HSE06 on r²SCAN geometries gives MgZnO2 (Pmc2₁) with 12.5% Sb substitution for Mg (2.6×10²¹ cm⁻³) (ordered-alloy crystal, periodically repeated neutral dopant, fixed undoped r2SCAN cell, mirror-only (m) site, no spin–orbit coupling) (remark: not checked against measurements; the host is distorted throughout the cell; another form is close in energy, and other methods may prefer it) a mean energy of the minority-spin Sb p level in the conduction band (above the valence band edge) of 5.44 eV, a bottom of the minority-spin Sb p level in the conduction band (above the valence band edge) of 4.79 eV, a top of the minority-spin Sb p level in the conduction band (above the valence band edge) of 6.19 eV, a filling of the minority-spin Sb p level in the conduction band of 0.0 % and a share on Sb of the minority-spin Sb p level in the conduction band of 41 %.

PBEsol on r²SCAN geometries gives an Ga atom occupying an Ti site in amorphous TiSi (site-averaged) (remark: not checked against measurements; a learned potential made the glass; some hops differ from the host atom's; only 2 sites gave a value; sites were chosen for an easy hop of the host's atom) a binding energy of the solute–V_Ti pair at neighbouring sites (positive = bound) of -0.36 eV.

RPBE//r²SCAN+rVV10 predicts that the etch step (*Ge)2GeBr2 + Br2(g) → (*Ge)GeBr3 + *GeBr (Br2 breaking the Ge-Ge back bond; once the site has reacted with 1 HBr) on H/Ge(100)-(2×1) with H-Ge-Ge-H dimers (simulation box with 1.28 nm² in-plane area) (remark: not checked against measurements) has an E_rxn (product minus isolated reactants) of -0.38 eV and a reaction energy from separated reactants to product at the most favorable site found of -0.43 eV.

RPBE//r²SCAN+rVV10 predicts that the reaction In(CH3)2* → InCH3* + CH3(g) (desorption of a radical) at a surface P atom on otherwise clean (110)-oriented GaP surface (slab model with a 1.25 nm² lateral cell) (remark: not checked against measurements) has a desorption energy, ΔE_des of 1.61 eV.

DFT-r2SCAN predicts that a Ga vacancy near the SiO2/GaN(1-100) interface (0.6 Å into GaN from interface no. 2, site having 3 N and 1 O atoms as bonding partners) (remark: one site in one model; shallow levels aren't counted; includes a wider rearrangement of the stack; the carrier is trapped on other atoms nearby) has an equilibrium charge state with EF = E_VBM of GaN of 3 e and a q(EF = E_CBM), GaN of 0.00 e.

DFT-PBEsol predicts that rocksalt MgO with 2 Mg replaced by Cd in a supercell of 16 formula units (one quasi-random cell, stress-free, space group Fmmm) (remark: not checked against measurements) has a min. optical phonon freq. at Γ (32 atoms/cell, no NAC) of 135 cm-1 and a maximum optical phonon frequency at Γ (32-atom cell, LO–TO splitting neglected) of 597 cm-1.

rev-vdW-DF2//r²SCAN+rVV10 gives the reaction O-H* + Al2Me6 → O-Al2Me5* + CH4 (first ligand exchange) on α-cristobalite SiO2(101) surface with 4.9 single silanol groups/nm² (simulation box cross-sectional area: 1.63 nm2) (remark: r2SCAN+rVV10 missed its lab check on barriers) an activation energy from the adsorbed state of 0.53 eV, a ΔE‡ relative to separated reactants of -0.05 eV, a reverse barrier from the adsorbed products of 2.42 eV and an overall ΔE‡ including the desorption step (greatest rise from any state to any that follows it) of 0.53 eV.

r²SCAN-D4/SMD//B3LYP-D4 predicts that cleavage of the Ge-Ge linkage in Ge(OGeH3)(GeH3)2-GeH3, a cluster model of Ge beneath its native oxide, by aqueous OH⁻ (microsolvated by 3 additional H2O, c(etchant) = 1 mol/L, direct path without an adduct) (remark: this method missed its lab check; ωB97M-V's barriers for Ge and SiGe are far above those from measured etch rates) has an effective activation Gibbs energy at 25 °C (maximum rise above the lowest preceding minimum, reactants included) of 78.2 kJ/mol and a log10(k_Eyring/s⁻¹) per bond at 25 °C with 1 mol/L etchant of -0.9.

DFT-r2SCAN gives an O atom (bonded to 2 In and 2 Ga; 2.54 Å from the defect) at an O vacancy holding one H (charge -1; as H on metal; the missing O was bonded to 2 In and 2 Ga; nearest metals In at 1.6 Å, In at 2.0 Å, Ga at 2.2 Å, Ga at 3.0 Å and Ga at 3.3 Å) in non-crystalline In-Ga oxide of metal composition In:Ga = 2:1 (remark: such values missed their lab check; a learned potential made the glass; it may ionize in a larger cell; metals trap two of the electrons, and in HSE06 such forms are almost never as stable as charge +1; includes a lasting rearrangement of the glass) a ¹⁷O quadrupolar coupling constant C_Q of 1.17 MHz and an asymmetry parameter η of the electric field gradient tensor of 0.24.

G0W0@r²SCAN + r²SCAN relaxation energies predicts that ruthenium in an interstitial position (Ru_i) in Al7BN8 (space group No. 8) (ordered phase of the alloy) (remark: a lower state may be missing; less sure for a partly filled d or f shell; the carriers may be the host's own; a charge may not be stable; the host's gap may be too narrow; not converged with the cell's size; not checked against measurements) has a (-/2-) level relative to the valence band maximum of 4.93 eV.

DFT-r2SCAN gives P63mc GaN containing 2.7×10²¹ cm⁻³ of Ti_Ga substitutional defects (6.25% of Ga sites) (neutral dopant array, unrelaxed cell (undoped r2SCAN lattice), site symmetry m, SOC off) (remark: the same calculation in HSE06 missed its lab check; another form is close in energy, and other methods may prefer it; the band is ill-defined, so it's taken as rigid; dopant states pin the Fermi level, so the carrier count is an estimate) an εF − εv of 3.168 eV and an absorption-edge blueshift of 0.910 eV.

ωB97X-D3(BJ) predicts that the gas-phase insertion MoBr4 + SiF2 → Mo(SiBrF2)Br3 has a S(TS) − S(reactants) at 298 K and 1 bar, triplet path, step 2 of 2, reactants at infinite separation of -162.5 J/(mol K) and a change in zero-point energy from the separated reactants to the transition state of step 2 in the 2-step triplet path of 6.0 kJ/mol.

DD-r²SCAN gives Ca on Hf's site next to a vacancy of O in monoclinic HfO2 (space group P21/c) (on the O site with 3 Hf neighbours at a mean 2.08 Å, net spin 0 μB at charge +2 and 1 μB at charge +1, in a metastable form at charge +1) (remark: one charge is never the lowest (negative U)) a mass-weighted displacement ΔQ between charge states +2 and +1 of 3.48 amu^½ Å and a maximum atomic displacement between charge states +2 and +1 of 0.17 Å.

LAK with a full core hole on r²SCAN geometries gives an O atom (neighbours Ga at 1.82 Å (which has 5 O), Ga at 1.94 Å (5 O), In at 2.18 Å (6 O)) in amorphous InGaZnO4 (cooled at 270 K/ps) (defect-free, quenched sample 5, rearranged to a lower form, 1 eV broadening, energy scale calibrated to ZnO's measured peak) (remark: such values missed their lab check; a learned potential made the glass) an O K-edge absorption threshold (taken at a cross-section of 0.25 Mb) of 532.26 eV, a center of gravity of the O K-edge absorption from 528 to 548 eV of 538.73 eV, an O K-edge XAS peak position (1st of 3 peaks) of 534.0 eV, an absorption peak position E_peak at the O K edge (peak 2 of 3) of 535.7 eV and an O K-edge absorption peak energy (3rd of 3 peaks) of 539.4 eV.

rev-vdW-DF2//r²SCAN+rVV10 predicts that the reaction Ca* + 2 F* + 2 Zn(C2H5)2(g) → Ca vacancy + Ca(C2H5)2(g) + 2 ZnF(C2H5)(g) at a top Ca atom (originally bonded to 7 F) on CaF2(111) slab (periodic surface cell, 1.52 nm² in area) (remark: r2SCAN+rVV10 missed its lab check on which materials etch) has an overall reaction energy, normalized per atom removed of 9.09 eV.

r²SCAN+rVV10 gives EtSH adsorbed on GaN(0001), with H on three in four of the top Ga atoms (coverage 0.95 per nm², intact) (remark: the slab has an unscreened polarization field) a net charge of the adsorbed species by Bader partitioning of 0.15 e and a vacuum energy level shift on adsorption of -1.14 eV.

PBE0-D3(BJ)//ωB97X-D3(BJ) predicts that the reaction of HfI4 with SiHCl3 to form Hf(SiCl3)I3 and HI in the gas phase (remark: not checked against measurements; an atom bridges the metal and another atom in the product) has a H(products) − H(reactants) at 298 K of 169.0 kJ/mol.

r²SCAN on PBEsol geometries gives randomly distributed B interstitials in Al3Sc intermetallic (space group No. 221) (defect-to-lattice-site ratio 12.0:100) an approximate Sc share of the projected DOS at the Fermi level of 56 %, an approximate Al share of the projected DOS at the Fermi level of 32 % and an approximate B share of the projected DOS at the Fermi level of 12 %.

rev-vdW-DF2 gives the band of the Ir-O stretch of O bonded to Ir and Mo (2 modes per cell) at the reacting site after the step MoO2Cl2 → MoO2Cl* + Cl* on clean Ir(111) surface (computational cell 1.0 nm² in area) (remark: such values missed their lab check in r2SCAN+rVV10; the product may have lower forms) a harmonic band position averaged over modes with intensities as weights of 345 cm-1.

TASK on r²SCAN+rVV10 geometries gives a shorted capacitor of wurtzite Al0.67Sc0.33N (0001) between Mo(110) electrodes (8 cation planes thick, ordered alloy with zigzag chains of the rarer cation, bcc Mo strained to fit the film, abrupt single-domain model, with Pt in place of the metal of the electrode's first plane at its top interface, polarized toward the top interface) (remark: not checked against measurements; an electrode reconstructed) a shift of the electron Schottky barrier at the upper interface relative to the unmodified interface of 0.22 eV.

r²SCAN+rVV10 gives a shorted Hf0.5Zr0.5O2-based FeCAP (Pca21 phase, (001) orientation) with Ni(001) electrodes (d = 4 cation planes, ordered cation sublattice, fcc Ni strained to be commensurate with the film, one domain, abrupt junctions, P referred to cubic fluorite and pointing toward higher plane numbers) (remark: not checked against measurements) an average Bader charge of the cations in cation plane 1 of 2.58 e, an average Bader charge of the cations in cation plane 2 of 2.67 e, an average Bader charge of the cations in cation plane 3 of 2.67 e and an average Bader charge of the cations in cation plane 4 of 2.41 e.

r²SCAN+rVV10 predicts that the reaction O-H* + (O)2AlEt* → (O)3Al* + C2H6 (later ligand exchange; following O-H* + AlEt3 → O-AlEt2* + C2H6 and then O-H* + O-AlEt2* → (O)2AlEt* + C2H6; the grafted Al is bonded to two O and one OH of the surface) on hydroxylated (0001) surface of α-Al2O3 with a bridging OH density of 15.3 nm⁻² (slab model with a 1.37 nm² lateral cell) has a Bader net atomic charge on the reacting O atom, transition state of -1.58 e, a Bader net atomic charge on the reacting H atom, transition state of 0.45 e, a Bader net atomic charge on the reacting Al atom, transition state of 2.55 e and a Bader net atomic charge on the reacting C atom, transition state of -0.56 e.

r²SCAN on r²SCAN+rVV10 geometries gives reacted TiBr4 (split into Br3Ti (on Ni and Si) and Br (on Si)) on bare NiSi (010) substrate (Pnma axes, b < a, c) (adsorbate coverage of 0.89 per nm²) (remark: the thin slab distorts; the surface is metastable, as it has a lower form; other products may be lower) a WF after adsorption of 4.86 eV.

DFT-HSE06 predicts that an ordinary Si–Si bond with additional N in the vicinity of the interface of SiO2 with (001) silicon (model 2) (1.9 Å from interface 1 on the Si side) (remark: one site in one model) has an integrated spin density in charge state 0 of 1 μB, a distance from the N atom to its nearest bonded neighbor, Si, in the 0 charge state of 1.711 Å, an IAO charge of the N atom, charge state 0 of -1.09 e and a largest atomic Hirshfeld spin population, on Si, charge state 0 of 0.33 μB.

rev-vdW-DF2 gives subsurface interstitial N under the Pt(111) surface (the most weakly bound atom of an adsorbed layer of 10.6 N atoms/nm² (5 per cell), with the others left on the surface, most stable site up to 2.15 Å deep) a h_N above the clean-surface top atomic plane of -1.47 Å, a N–Pt NN distance of 1.93 Å, a distance d_N–N to the nearest neighbouring N of the overlayer of 3.35 Å and a net Bader charge of N of -0.63 e.

DFT-r2SCAN gives an In atom (bonded to 4 O and 1 H; to 5 O without the defect; 1.96 Å from the defect) at an O vacancy holding one H (charge +1; as H on metal; the missing O was bonded to 1 In and 2 Ga; nearest metals Ga at 1.9 Å, In at 2.2 Å, Ga at 2.3 Å, Ga at 3.1 Å and Ga at 3.7 Å) in amorphous In-Ga oxide (In:Ga = 1:2) (remark: not checked against measurements; a learned potential made the glass; without the cell's charged background, about 0.2 eV higher per unit of positive charge; with the core hole its sign may differ) an initial-state contribution to the In 1s binding energy shift from the average over In atoms in the defect-free film of 0.84 eV and an initial-state contribution to the In 1s binding energy shift, referenced to the same atom with no defect present of 0.43 eV.

harmonic transition-state theory on RPBE//rev-vdW-DF2 gives the reaction Ti(N(CH3)2)3(Cp)* → Ti(N(CH3)2)3* + (Cp)* on Si-terminated C54-TiSi2(111) precovered with 17.6 Ti per nm² (1.82 nm² cell) (remark: the program warned about an electronic state; may be too fast, as any rise to the separated fragments isn't counted) a log10 of the reactive sticking probability at 300 °C of 0.0.

optB88-vdW//rev-vdW-DF2 gives adsorbed AlI3 on IrAl(110) (mixed Al/Ir termination, 15.6 Ir/nm² preadsorbed) (slab area 1.02 × 10⁻¹⁴ cm² per cell) (remark: the same calculation in rev-vdW-DF2 missed its lab check on clean surfaces; a bond is so stretched that an adsorbate may be little more than its pieces; an adsorbed state may be short-lived; it may split as it lands) an E_ads (negative if bound) of -3.65 eV.

r²SCAN+rVV10//rev-vdW-DF2 gives the reaction (Cp)* → CHCHCHCHCH* on Al/Ru-terminated RuAl(110) (remark: the same calculation in rev-vdW-DF2 missed its lab check; the slab's lower magnetic state isn't used) an activation barrier relative to the adsorbed reactant of 0.87 eV.

DFT-r2SCAN gives TaC (tantalum carbide) (space group No. 225) (under [110] uniaxial tensile stress) (remark: past the first instability in r2SCAN) a smallest tantalum–carbon separation at maximum stress between atoms that were neighbours at zero strain of 2.12 Å and a maximum Ta–C bond length at peak stress (bonds as defined in the unstrained crystal) of 2.61 Å.

harmonic transition-state theory on optB88-vdW//rev-vdW-DF2 predicts that the reaction Ni(acac)2* → Ni(acac)* + acac* on Al-terminated Ni2Al3(10-11) (acac: acetylacetonate) (remark: the same calculation in rev-vdW-DF2 missed its lab check on barriers) has a log10 of the forward rate constant in s⁻¹ at 200 °C of 10.8, a log10 of the forward rate constant in s⁻¹ at 300 °C of 11.0, a log10 of the forward rate constant in s⁻¹ at 400 °C of 11.2, a 300 °C reverse rate constant per site at unit coverages, log10(k/s⁻¹) of -0.3 and a log10 of the reactive sticking probability at 300 °C of 0.0.

harmonic transition-state theory on r²SCAN+rVV10//rev-vdW-DF2 gives the reaction Al(hfac)(CH3)* → Al(CH3)* + hfac* on Al/Cu-terminated θ-CuAl2(101) (hfac: hexafluoroacetylacetonate) (remark: the same calculation in rev-vdW-DF2 missed its lab check on barriers; the surface itself rearranges; the saddle has no imaginary mode on a rigid slab) a 300 °C reverse rate constant per site at unit coverages, log10(k/s⁻¹) of 7.8.